Computed values

Crystal	Case	Method	Remark	Highest occupied level of the slab (relative to vacuum) [eV]	Lowest unoccupied level of the slab (relative to vacuum) [eV]
initially unpassivated, dimerized silicon (100) in the buckled p(2×2) structure, after adsorbing 10.2 hydrogen atoms per nm²	1.18 nm² cell	r2SCAN+rVV10	a rebuilt layer, which a real surface needn't reach; this method missed its lab check on level shifts	-5.25	-3.74
amorphous SiO2 with 4.1 OH per nm²	inhibitor layer of butanoic acid (bound by nPrCOOH + OH* → C4H7O2* + H2O), 1.45 nm² cell, 0.7 molecules per nm²	r2SCAN+rVV10	one patch of a glass that a learned potential made; the slab has a lower form	-7.79	-1.94